{"formula": "amorphous Si3N4 with 4.3×10¹⁴ cm⁻² NH2 and 4.3×10¹⁴ cm⁻² NH", "case": "reaction N-H* + Mo(NMe2)4 → N-Mo(NMe2)3* + HNMe2 (Mo(NMe2)4 = tetrakis(dimethylamido)molybdenum) at a full inhibitor layer of acetylacetone (enol) (bound by Hacac + NH2* → C5H7O2* + NH3; 3.4 per nm²), less one molecule per cell,, cell footprint 1.16 nm², gas pressure set to 10 Pa", "xc": "transition-state theory on rev-vdW-DF2//r2SCAN+rVV10", "remark": "not checked against measurements; its edge-sharing tetrahedra may be unusually reactive; its electronic state is in doubt; one patch of a glass that a learned potential made; the slab has a lower form; with estimated vibrations", "log10 of the reverse rate constant in s⁻¹ (250 °C)": 3.6}
{"formula": "amorphous InGaZnO4 with 6.9 OH per nm²", "case": "C atom (in C10H14InO4; bonded to 3 H and C; one of 4 alike) of the adsorbed product of the step O-H* + In(acac)3 → O-In(acac)2* + Hacac, coverage 0.86 per nm²", "xc": "HSE06 ΔSCF on r2SCAN+rVV10 geometries", "remark": "its lab check passed, but had no case like this; one small patch, and a learned potential made the glass; the surface is metastable, as it has a lower form; the product may have lower forms", "core-level C 1s binding energy (from the vacuum level of the adsorbate-free surface, calibrated to one measured line) [eV]": 289.95}
{"formula": "WCl6 + CH3 → WCl5 + CH3Cl (abstraction, gas phase)", "xc": "PBE0-D3(BJ)//ωB97X-D3(BJ)", "remark": "the same calculation in ωB97M-V missed its lab check on activation energies; strong spin-orbit coupling is left out", "activation enthalpy at 298 K (from separated reactants, doublet path) [kJ/mol]": -10.5}
{"formula": "hydroxylated (010) surface of β-Ga2O3 with terminal and bridging OH densities of 5.8 and 5.8 nm⁻², respectively", "case": "reaction O-H* + SnBr4 → O-SnBr3* + HBr (first ligand exchange), 1.37 nm² surface cell", "xc": "transition-state theory on ωB97M-V//r2SCAN+rVV10", "remark": "r2SCAN+rVV10 missed its lab check on barriers; a higher saddle may lie on the way; a lower path may exist; the products lie above the transition state", "log10 of the rate of crossing the barrier in s⁻¹ (from the gas at 1 Torr, per free site, 400 °C)": 0.4, "log10 of the rate constant of crossing the barrier in s⁻¹ (from the adsorbed state, 100 °C)": -6.5, "log10 of the rate constant of crossing the barrier in s⁻¹ (from the adsorbed state, 200 °C)": -2.4, "log10 of the rate constant of crossing the barrier in s⁻¹ (from the adsorbed state, 300 °C)": 0.3, "log10 of the rate constant of crossing the barrier in s⁻¹ (from the adsorbed state, 400 °C)": 2.2}
{"formula": "an extra Mo atom in amorphous W2N", "case": "relaxed from the largest voids, mean over sites", "xc": "r²SCAN", "remark": "not checked against measurements; a learned potential made the glass; the glass settled further at some sites", "solution energy (against bulk Mo) [eV]": 0.63}
{"formula": "two-atom system of uncharged Ga and W in free space", "case": "positive sign corresponds to δ+ on W, lowest electronic state obtained", "xc": "scalar-relativistic r2SCAN", "dipole moment (0.8 Å apart) [D]": 4.12, "dipole moment (0.9 Å apart) [D]": 4.76, "dipole moment (1 Å apart) [D]": 4.46, "dipole moment (1.1 Å apart) [D]": 2.62, "dipole moment (1.2 Å apart) [D]": 2.66, "dipole moment (1.3 Å apart) [D]": 2.62}
{"formula": "dipalladium silicide", "sg": "P-62m", "case": "(10-10)-oriented surface, outer planes as cut: Pd/Pd2Si/Pd/Si at depths of 0.0/1.5/3.0/3.4 Å", "observed": "Pd2Si (P-62m): work function = 5.1 eV (approximate mid-value of reported values)", "xc": "optB88-vdW//rev-vdW-DF2", "remark": "not checked against measurements", "work function [eV]": 4.63}
{"formula": "dissociation of adsorbed SiH2 into adsorbed SiH and H on Rh(111)", "xc": "rev-vdW-DF2", "remark": "this method missed its lab check; a bond is so stretched that an adsorbate may be little more than its pieces; further bonds break past the saddle", "activation barrier from the adsorbed reactant [eV]": 0.00}
{"formula": "hydroxylated α-Al2O3(0001), with 15.3 bridging OH per nm²", "case": "reaction O-H* + SiH2(NEt2)2 → O-SiH2(NEt2)* + HNEt2 (first ligand exchange), 1.37 nm² cell", "xc": "r2SCAN+rVV10", "remark": "this method missed its lab check on barriers", "activation barrier (from the adsorbed state) [eV]": 0.62, "transition-state energy (relative to the separated reactants) [eV]": -0.17, "reverse barrier (from the adsorbed products) [eV]": 1.20, "overall barrier (largest rise from any state to a later one, desorption included) [eV]": 0.62}
{"formula": "MoO2Cl2 adsorbed on θ-TaN(0001), with a full layer of NH in the places of the next N", "case": "coverage 1.12 per nm², intact", "xc": "r2SCAN+rVV10", "remark": "an idealized termination", "shortest nonbonded distance from adsorbate Mo to surface H [Å]": 2.92, "largest change in Mo-Cl bond length on adsorption [Å]": 0.049, "largest change in Mo-O bond length on adsorption [Å]": 0.032}
{"formula": "gaseous IrOBr", "case": "name: bromooxoiridium", "xc": "ωB97M-V//ωB97X-D3(BJ)", "remark": "not checked against measurements", "vertical ionization energy [eV]": 9.92, "adiabatic ionization energy [eV]": 9.82, "vertical electron affinity [eV]": 2.49}
{"formula": "anatase TiO2 with 1 Ti replaced by Hf in a supercell of 8 formula units", "case": "(001) film at +2% biaxial strain, space group P2, the ideal anatase cell's axes a ≤ b", "xc": "PBEsol", "remark": "the same calculation in PBEsol on the r2SCAN+rVV10 structure missed its lab check", "optical permittivity along a": 6.35, "optical permittivity along b": 6.35, "optical permittivity along c": 5.97}